Within PET-OMat-S (machine-learned potential), rhombohedral WV4 in R-3m is found to have a modulus of rigidity (Hill average) of 30.75 GPa, an aggregate Young's modulus Y (VRH) of 87.51 GPa, a C11 of 229.3 GPa, a C12 of 164.5 GPa, a C13 of 174.3 GPa and a C33 of 216.2 GPa. Within PET-OMat-S (machine-learned potential), rhombohedral GaHf2C in R3m (at 8 gigapascals) is found to have an average volume per atom of 15.6 Å³ per atom. Within PET-OMat-S (machine-learned potential), orthorhombic Al5NiPdSr in Imm2 is found to have a modulus of rigidity (Hill average) of 42.05 GPa, an aggregate Young's modulus Y (VRH) of 106.1 GPa, a Poisson's ratio (Voigt–Reuss–Hill average) of 0.262, a longitudinal acoustic velocity (polycrystalline average) of 5.465 km s⁻¹, a polycrystalline transverse sound velocity of 3.105 km s⁻¹ and a Debye temperature from elastic constants of 388.9 K. cubic AsSe in F-43m (at 4.5 gigapascals) was studied in HSE06+D3(BJ), where its electronic DOS in a window of about ±0.2 eV centered on the Fermi energy equals 0.504 states/eV per atom and its average Fermi velocity equals 8.932 10⁵ m/s. trigonal Rh2CaO6 in P-31m (fixed SrRh2O6 cell) was studied in DFT-r2SCAN, where its magnetization M equals 0.44 μB/atom. orthorhombic ordered TiI2.5Br0.5 in Amm2 (biaxial ε∥ = +2%, (001) plane) was studied in HSE06+D3, where its lattice parameter a equals 6.469 Å, its b lattice parameter equals 13.03 Å, its c equals 7.123 Å, its density equals 4.481 g/cc, its mean NN distance equals 2.690 Å and its shortest Br nearest-neighbour distance equals 2.517 Å. trigonal Bi2Cd2Sr in P-3m1 was studied in DFT-PBEsol, where its electronic DOS in a window of about ±0.2 eV centered on the Fermi energy equals 0.060 states/eV per atom, its modulus of rigidity (Hill average) equals 12.13 GPa, its aggregate Young's modulus Y (VRH) equals 32.85 GPa, its C11 equals 66.36 GPa, its C12 equals 29.42 GPa and its C13 equals 23.22 GPa. rhombohedral InCd2SbO6 in R3 was studied in MACE-MPA-0 (machine-learned potential), where its average volume per atom equals 13.0 Å³ per atom.